DFT results

OH–Si(111) with one OH on every atop site, band of the Si-O stretch of O bonded to Mo and Si (mixed with the Mo-O stretch of O bonded to Mo and Si; motion of the slab's own bonds; one mode per cell) at the reacting site after the step O-H* + MoO2Cl2 → O-MoO2Cl* + HCl, 1.2 nm² supercell by rev-vdW-DF2 (remark: an idealized termination; the product may have lower forms) → wave number (harmonic) 484 1/cm
4H-SiC, S-for-C substitution complexed with an interstitial O atom, 4H polytype, charge +1, spin 1/2, on the quasi-cubic site of C, about C1 symmetry, nucleus: C with 3 Si at 1.80 to 1.90 Å, with the most spin by HSE (remark: this charge is never the stable one) → ¹³C isotropic hyperfine parameter a_iso 74.8 MHz, b(¹³C) (where A∥ = a + 2b) 58.5 MHz, atomic spin population (Voronoi partitioning) 0.615 electrons, integrated s spin density inside the atomic PAW sphere 0.022 electrons, PAW-sphere p spin population of the atom 0.327 electrons